Simulation summary

According to r2SCAN, nitrogen replacing oxygen neighboring a missing oxygen atom in corundum (Al2O3) (total magnetization (μB): 0 for q = +1, 1 for q = 0) (remark: such values missed their lab check) has an E_rel (q = +1, from the q = 0 geometry) of 1.47 eV, a SHR in charge state +1, from the geometry of charge state 0 of 24, an effective phonon energy ħΩ in charge state +1, along the +1/0 configuration coordinate of 52 meV, an E_rel (q = 0, from the q = +1 geometry) of 1.50 eV, a SHR in charge state 0, from the geometry of charge state +1 of 25 and an effective phonon energy ħΩ in charge state 0, along the +1/0 configuration coordinate of 52 meV.
According to r2SCAN, antisite silicon on the hafnium sublattice in zircon-type HfSiO4 (total magnetization (μB): 0 for q = 0, 1 for q = -1) (remark: from an extrapolated curve; such values missed their lab check) has an E_rel (q = -1, from the q = 0 geometry) of 2.13 eV and a SHR in charge state -1, from the geometry of charge state 0 of 83.
According to HSE06, a gold substitutional neighboring a manganese interstitial in diamond cubic Si (total magnetization (μB): 3 for q = +1, 4 for q = 0) (remark: may be a broken-symmetry spin state; such values missed their lab check) has an E_rel (q = +1, from the q = 0 geometry) of 0.10 eV, a SHR in charge state +1, from the geometry of charge state 0 of 5.1, an effective phonon energy ħΩ in charge state +1, along the +1/0 configuration coordinate of 19 meV, an E_rel (q = 0, from the q = +1 geometry) of 0.09 eV, a SHR in charge state 0, from the geometry of charge state +1 of 4.9 and an effective phonon energy ħΩ in charge state 0, along the +1/0 configuration coordinate of 19 meV.
At the DD-r2SCAN level, a vacancy of O next to a vacancy of Zr in HfZrO4 in Pc (on the O site with 2 Hf + 1 Zr neighbours at a mean 2.11 Å, net spin 0 μB at charge +2 and 1 μB at charge +1, in a metastable form at charge +2) (remark: a lower electronic state was found; such values missed their lab check) shows an E_rel (q = +2, from the q = +1 geometry) of 1.27 eV and an E_rel (q = +1, from the q = +2 geometry) of 5.33 eV.
At the DD-r2SCAN level, a missing oxygen atom in zircon-type ZrSiO4 (total magnetization (μB): 0 for q = 0, 1 for q = -1) (remark: such values missed their lab check) shows an E_rel (q = 0, from the q = -1 geometry) of 0.89 eV, a SHR in charge state 0, from the geometry of charge state -1 of 17, an effective phonon energy ħΩ in charge state 0, along the 0/-1 configuration coordinate of 43 meV, an E_rel (q = -1, from the q = 0 geometry) of 0.86 eV, a SHR in charge state -1, from the geometry of charge state 0 of 17 and an effective phonon energy ħΩ in charge state -1, along the 0/-1 configuration coordinate of 41 meV.
According to HSE06, tungsten replacing hafnium neighboring a missing oxygen atom in monoclinic HfO2 in P2_1/c, no. 14 (O site, CN = 4 (Hf), d_avg = 2.20 Å, M = 1 μB (q = +1), 2 μB (q = 0)) (remark: such values missed their lab check) has an E_rel (q = +1, from the q = 0 geometry) of 0.84 eV, a SHR in charge state +1, from the geometry of charge state 0 of 19, an effective phonon energy ħΩ in charge state +1, along the +1/0 configuration coordinate of 36 meV, an E_rel (q = 0, from the q = +1 geometry) of 0.85 eV, a SHR in charge state 0, from the geometry of charge state +1 of 20 and an effective phonon energy ħΩ in charge state 0, along the +1/0 configuration coordinate of 35 meV.
At the HISS level, S on C's site next to interstitial N in 4H-SiC in P63mc (on the hexagonal site of C, net spin 1 μB at charge 0 and 0 μB at charge -1, in a metastable form at charge 0) (remark: one charge is never the lowest (negative U); such values missed their lab check) shows an E_rel (q = 0, from the q = -1 geometry) of 0.65 eV, a SHR in charge state 0, from the geometry of charge state -1 of 10, an effective phonon energy ħΩ in charge state 0, along the 0/-1 configuration coordinate of 59 meV, an E_rel (q = -1, from the q = 0 geometry) of 0.79 eV, a SHR in charge state -1, from the geometry of charge state 0 of 12 and an effective phonon energy ħΩ in charge state -1, along the 0/-1 configuration coordinate of 65 meV.
At the DD-r2SCAN level, rhenium replacing aluminum in wurtzite AlN in P6_3mc, no. 186 (total magnetization (μB): 4 for q = 0, 5 for q = -1, metastable minimum for q = 0) (remark: such values missed their lab check) shows an E_rel (q = 0, from the q = -1 geometry) of 0.95 eV, a SHR in charge state 0, from the geometry of charge state -1 of 35, an effective phonon energy ħΩ in charge state 0, along the 0/-1 configuration coordinate of 23 meV, an E_rel (q = -1, from the q = 0 geometry) of 0.98 eV, a SHR in charge state -1, from the geometry of charge state 0 of 34 and an effective phonon energy ħΩ in charge state -1, along the 0/-1 configuration coordinate of 24 meV.
According to DD-r2SCAN, C on O's site in rutile SnO2 in P42/mnm (net spin 1 μB at charge +3 and 0 μB at charge +2) (remark: it has rearranged away from the named sites; the same atoms are lower as another defect; from an extrapolated curve; such values missed their lab check) has an E_rel (q = +2, from the q = +3 geometry) of 1.96 eV.
At the HSE06 level, chlorine replacing oxygen in bixbyite Y2O3 (total magnetization (μB): 0 for q = +1, 1 for q = 0) (remark: from an extrapolated curve; such values missed their lab check) shows an E_rel (q = 0, from the q = +1 geometry) of 1.19 eV and a SHR in charge state 0, from the geometry of charge state +1 of 31.
At the HISS level, copper replacing titanium in anatase TiO2 in I4_1/amd, no. 141 (total magnetization (μB): 4 for q = +1, 3 for q = 0) (remark: the same atoms are lower as another defect; such values missed their lab check) shows an E_rel (q = +1, from the q = 0 geometry) of 1.37 eV, a SHR in charge state +1, from the geometry of charge state 0 of 32, an effective phonon energy ħΩ in charge state +1, along the +1/0 configuration coordinate of 38 meV, an E_rel (q = 0, from the q = +1 geometry) of 1.19 eV, a SHR in charge state 0, from the geometry of charge state +1 of 26 and an effective phonon energy ħΩ in charge state 0, along the +1/0 configuration coordinate of 40 meV.
According to HSE06, bismuth replacing gallium in zinc-blende GaAs (remark: unreliable, as a larger cell changes the relaxation energy greatly) has a reorganization energy for hole capture by the q = 0 defect of 0.27 eV.
According to HSE06, N on O's site in bixbyite In2O3 in Ia-3 (net spin 0 μB at charge +5 and 1 μB at charge +4) (remark: it has rearranged away from the named sites; an unsure charge correction; the same atoms are lower as another defect; such values missed their lab check) has an E_rel (q = +5, from the q = +4 geometry) of 1.33 eV, a SHR in charge state +5, from the geometry of charge state +4 of 42, an effective phonon energy ħΩ in charge state +5, along the +5/+4 configuration coordinate of 28 meV, an E_rel (q = +4, from the q = +5 geometry) of 1.43 eV, a SHR in charge state +4, from the geometry of charge state +5 of 46 and an effective phonon energy ħΩ in charge state +4, along the +5/+4 configuration coordinate of 28 meV.
At the r2SCAN level, the oxygen self-interstitial in monoclinic Ga2O3 (total magnetization (μB): 1 for q = +1, 0 for q = 0) (remark: from an extrapolated curve; such values missed their lab check) shows an E_rel (q = +1, from the q = 0 geometry) of 1.21 eV and a SHR in charge state +1, from the geometry of charge state 0 of 37.
At the HSE06 level, Si on La's site in hexagonal La2O3 in P-3m1 (net spin 1 μB at charge 0 and 0 μB at charge -1, in a metastable form at charge 0) (remark: one charge is never the lowest (negative U); such values missed their lab check) shows an E_rel (q = 0, from the q = -1 geometry) of 1.38 eV, a SHR in charge state 0, from the geometry of charge state -1 of 40, an effective phonon energy ħΩ in charge state 0, along the 0/-1 configuration coordinate of 30 meV, an E_rel (q = -1, from the q = 0 geometry) of 1.32 eV, a SHR in charge state -1, from the geometry of charge state 0 of 37 and an effective phonon energy ħΩ in charge state -1, along the 0/-1 configuration coordinate of 32 meV.
At the r2SCAN level, Pd on Mg's site in MgO in Fm-3m (net spin 1 μB at charge -1 and 0 μB at charge -2) (remark: such values missed their lab check) shows an E_rel (q = -1, from the q = -2 geometry) of 1.48 eV, a SHR in charge state -1, from the geometry of charge state -2 of 43, an effective phonon energy ħΩ in charge state -1, along the -1/-2 configuration coordinate of 28 meV, an E_rel (q = -2, from the q = -1 geometry) of 1.30 eV, a SHR in charge state -2, from the geometry of charge state -1 of 38 and an effective phonon energy ħΩ in charge state -2, along the -1/-2 configuration coordinate of 27 meV.
At the DD-r2SCAN level, nitrogen replacing oxygen neighboring a hydrogen interstitial in low quartz (SiO2) (total magnetization (μB): 1 for q = -1, 0 for q = -2, metastable minimum for q = -2) (remark: one charge is never the lowest (negative U); the pair isn't bound at some charges; from an extrapolated curve; such values missed their lab check) shows an E_rel (q = -2, from the q = -1 geometry) of 4.09 eV.
According to DD-RSH-CAM, calcium replacing germanium in zinc-blende GeSi (remark: not converged with the cell's size; a charge may not be stable; unreliable, as a larger cell changes the relaxation energy greatly) has a reorganization energy for hole capture by the q = -2 defect of 0.26 eV.
According to r2SCAN, a hydrogen interstitial in c-BN (total magnetization (μB): 0 for q = +1, 1 for q = 0) (remark: such values missed their lab check) has an E_rel (q = +1, from the q = 0 geometry) of 0.72 eV, a SHR in charge state +1, from the geometry of charge state 0 of 7.2, an effective phonon energy ħΩ in charge state +1, along the +1/0 configuration coordinate of 90 meV, an E_rel (q = 0, from the q = +1 geometry) of 0.94 eV, a SHR in charge state 0, from the geometry of charge state +1 of 8.1 and an effective phonon energy ħΩ in charge state 0, along the +1/0 configuration coordinate of 111 meV.
At the HSE06 level, a missing indium atom neighboring a hydrogen interstitial in InGaZnO4 in P2/m, no. 10 (with an ordered cation distribution, In sublattice site surrounded by 6 O at 2.19 Å on average, net spin moment 2 μB when the charge is +2 and 1 μB when it is +1) (remark: the same atoms are lower as another defect; such values missed their lab check) shows an E_rel (q = +1, from the q = +2 geometry) of 2.05 eV.
At the HSE06 level, a missing silicon atom neighboring a hydrogen interstitial in β-Si3N4 (total magnetization (μB): 1 for q = -2, 0 for q = -3) (remark: one charge is never the lowest (negative U); such values missed their lab check) shows an E_rel (q = -2, from the q = -3 geometry) of 0.67 eV, a SHR in charge state -2, from the geometry of charge state -3 of 10, an effective phonon energy ħΩ in charge state -2, along the -2/-3 configuration coordinate of 53 meV, an E_rel (q = -3, from the q = -2 geometry) of 0.88 eV, a SHR in charge state -3, from the geometry of charge state -2 of 13 and an effective phonon energy ħΩ in charge state -3, along the -2/-3 configuration coordinate of 58 meV.